First-principles data

rev-vdW-DF2 run on parallel bilayer of Bi2Te3 in AbCaB AbCaB stacking, stacking listed bottom to top, anions in uppercase (remark: not checked against measurements; sensitive to the choice of valence shells) finished: energy relative to AbCaB CaBcA stacking = 50.17 meV per unit cell, vertical distance between the nearest atomic planes of adjacent layers = 3.075 Å